Simulation summary

rev-vdW-DF2 run on Al(CH3CH(CH2)CH3)(Me-amd) adsorbed on Al/Cu-terminated η2-CuAl(001) (axes b < c < a), Me-amd: N,N'-dimethylacetamidinate finished: q_ads (Bader) = -1.03 e, Δφ on adsorption at 1.48 nm² per adsorbate = -0.46 eV, harmonic ν_max of the adsorbate = 3008 1/cm
rev-vdW-DF2 run on BH2* on Rh(111) bearing 2.5 pre-adsorbed N,N′-dimethylacetamidinate (Me-amd) ligands per nm², 1.57 nm² cell, Me-amd: N,N'-dimethylacetamidinate finished: q_ads (Bader) = 0.03 e, work function shift upon adsorption = 0.04 eV, harmonic ν_max of the adsorbate = 2414 1/cm
rev-vdW-DF2 run on CH2CCH adspecies on the Al termination of Ni2Al3(10-11) finished: q_ads (Bader) = -2.36 e, Δφ on adsorption at 1.21 nm² per adsorbate = -0.04 eV, harmonic ν_max of the adsorbate = 3044 1/cm
rev-vdW-DF2 run on atomic H adsorbed on Ru(10-15) precovered with 1.2 dmbd per nm², 1.69 nm² cell, dmbd: 2,3-dimethylbutadiene finished: q_ads (Bader) = -0.29 e, work function shift upon adsorption = 0.04 eV, harmonic ν_max of the adsorbate = 1283 1/cm
rev-vdW-DF2 run on SiH3SiH2SiH2 adsorbed on Ti5Si3(0001) exposing both Si and Ti atoms (remark: the program warned about an electronic state; an adsorbate has partly split; some starts fell apart, so it may be short-lived) finished: q_ads (Bader) = -1.39 e, Δφ on adsorption at 1.44 nm² per adsorbate = 0.23 eV, harmonic ν_max of the adsorbate = 2096 1/cm
r²SCAN+rVV10 run on O3 adsorbed on a fluorinated α-Al2O3(1-102) surface bearing 8.2 terminal F/nm² and 8.2 bridging F/nm², intact molecule, surface coverage 0.82 nm^-2 (remark: the surface is metastable, as it has a lower form; a bond of the surface opens) finished: adsorbate net charge from Bader analysis = 0.03 e, vacuum level shift upon adsorption = -1.83 eV
rev-vdW-DF2 run on I atom on Al-terminated θ-CuAl2 (001) in the presence of 19.2 adsorbed H per nm², periodic surface cell of 1.46 square nanometres (remark: the layer rearranges into a higher form than its reference, and a lower one may exist) finished: q_ads (Bader) = -0.61 e, work function shift upon adsorption = -0.39 eV, harmonic ν_max of the adsorbate = 119 1/cm
rev-vdW-DF2 run on N2H4 adsorbed on Mo(321) precovered with 1.2 PhEt per nm², 1.67 nm² cell, PhEt: ethylbenzene finished: q_ads (Bader) = 0.01 e, work function shift upon adsorption = -0.41 eV, harmonic ν_max of the adsorbate = 3397 1/cm
r²SCAN+rVV10 run on TaCl5 adsorbed on single-layer WS2 without a substrate, intact molecule, surface coverage 0.72 nm^-2 finished: adsorbate net charge from Bader analysis = -0.01 e, vacuum level shift upon adsorption = -0.05 eV
r²SCAN+rVV10 run on Hf(NEtMe)4 adsorbed on hydroxylated wurtzite ZnO(0001), with 5.6 bridging OH per nm², intact molecule, surface coverage 0.69 nm^-2 (remark: the slab has an unscreened polarization field; a bond of the surface opens) finished: adsorbate net charge from Bader analysis = 0.03 e, vacuum level shift upon adsorption = 1.11 eV
r²SCAN+rVV10 run on Zr(NMe2)4 adsorbed on bare α-quartz SiO2(0001), closed by siloxane bridges, intact molecule, surface coverage 0.70 nm^-2 finished: adsorbate net charge from Bader analysis = 0.03 e, vacuum level shift upon adsorption = 0.00 eV
rev-vdW-DF2 run on SiOC(CH3)(CHC(CH3)(O)) on the (100) surface of iridium finished: q_ads (Bader) = 0.63 e, Δφ on adsorption at 1.19 nm² per adsorbate = -1.29 eV, harmonic ν_max of the adsorbate = 3067 1/cm
rev-vdW-DF2 run on atomic H adsorbed on Si-terminated MnP-type RhSi(011) (axes b < a < c) precovered with 4.4 PF3 per nm², periodic surface cell of 1.58 square nanometres finished: q_ads (Bader) = -0.62 e, work function shift upon adsorption = 0.02 eV, harmonic ν_max of the adsorbate = 2079 1/cm
rev-vdW-DF2 run on SiCl4 on the Si-terminated CoSi2(111) surface bearing 3.4 acetylacetonate ligands per nm², 1.49 nm² cell, acac: acetylacetonate (remark: the surface itself rearranges; the layer rearranges into a lower form than its reference; the layer has a lower arrangement that the search missed) finished: q_ads (Bader) = -0.02 e, work function shift upon adsorption = 0.08 eV, harmonic ν_max of the adsorbate = 587 1/cm
rev-vdW-DF2 run on SiH3SiHSiH3 adsorbed on Si-terminated Mo5Si3(110) finished: q_ads (Bader) = -0.51 e, Δφ on adsorption at 1.01 nm² per adsorbate = -0.30 eV, harmonic ν_max of the adsorbate = 2152 1/cm
rev-vdW-DF2 run on Al(N(CH3)2)3 adsorbed on Al/Ni-terminated NiAl(110) precovered with 1.2 iPr-dad per nm², 1.64 nm² cell, iPr-dad: 1,4-diisopropyl-1,4-diazabutadiene finished: q_ads (Bader) = -0.39 e, work function shift upon adsorption = -0.22 eV, harmonic ν_max of the adsorbate = 3062 1/cm
r²SCAN+rVV10 run on trimethylsilyldimethylamine adsorbed on unpassivated niobium (110), intact molecule, surface coverage 0.81 nm^-2 finished: adsorbate net charge from Bader analysis = -0.20 e, Δφ upon adsorption = -1.35 eV
r²SCAN+rVV10 run on AlMe2(OiPr) adsorbed on θ-TaN(0001), with a full layer of NH in the places of the next N, intact molecule, surface coverage 1.12 nm^-2 (remark: an idealized termination) finished: adsorbate net charge from Bader analysis = 0.04 e, Δφ upon adsorption = 1.20 eV
rev-vdW-DF2 run on SiH2Cl on Co/Si-terminated CoSi(100) in the presence of preadsorbed PF3 (4.3 × 10¹⁴ cm⁻²), periodic surface cell of 1.17 square nanometres finished: q_ads (Bader) = 0.09 e, work function shift upon adsorption = 0.20 eV, harmonic ν_max of the adsorbate = 2167 1/cm
rev-vdW-DF2 run on AlH(CH3) on Al/Co-terminated CoAl(110) in the presence of preadsorbed CH2CHCH2 (3.3 × 10¹⁴ cm⁻²), periodic surface cell of 0.91 square nanometres finished: q_ads (Bader) = 0.61 e, work function shift upon adsorption = -0.09 eV, harmonic ν_max of the adsorbate = 3001 1/cm
rev-vdW-DF2 run on Ni(CH2CHCH2)Cp adsorbed on Ni/Si-terminated NiSi(111) precovered with 2.6 H per nm², periodic surface cell of 1.16 square nanometres finished: q_ads (Bader) = -0.63 e, work function shift upon adsorption = -0.80 eV, harmonic ν_max of the adsorbate = 3154 1/cm
rev-vdW-DF2 run on RuHCl(CO)3 adsorbed on RuAl(110) exposing both Al and Ru atoms finished: q_ads (Bader) = -2.35 e, Δφ on adsorption at 1.01 nm² per adsorbate = 0.71 eV, harmonic ν_max of the adsorbate = 1936 1/cm
rev-vdW-DF2 run on SiH2Cl2 adsorbed on Si-terminated IrSi(011) (b < a < c) precovered with 7.6 Si nm⁻², periodic surface cell of 1.57 square nanometres finished: q_ads (Bader) = -0.06 e, work function shift upon adsorption = 0.06 eV, harmonic ν_max of the adsorbate = 2211 1/cm
r²SCAN+rVV10 run on Zr(NMe2)4 adsorbed on bare TiN(111), ending in Ti, coverage 0.68 per nm², intact (remark: the slab's magnetism is unchecked; the slab's magnetism is probably much exaggerated; at best metastable, as a reacted form is lower in r2SCAN+rVV10; some Bader basins are ill defined) finished: adsorbate net charge from Bader analysis = -1.13 e